PbIn2CaI6 (space group R3) was studied in DFT (r2SCAN) (remark: doubtful), where its electron band mass equals 0.84 m0.